Computed values

Compound; Symmetry; Case; Functional; Result; expt.
ZnTe; Pnma; at 1 GPa; DFT (r2SCAN); "unit-cell edge length a 8.838 Å; lattice parameter b 4.240 Å; c-axis length 6.136 Å; mass per unit volume 5.574 g/cc; average nearest-neighbor distance ⟨dNN⟩ 2.588 Å; shortest Te nearest-neighbour distance 2.588 Å"; ZnTe (zincblende, F-43m) at ambient pressure: density 5.6 g/cm³ (300 K)
lanthanum tin bromide (La2SnBr2); R-3m; -; HSE06+D3; "unit-cell edge length a 4.548 Å; c-axis length 30.39 Å; mass per unit volume 5.091 g/cc; average nearest-neighbor distance ⟨dNN⟩ 3.128 Å"; -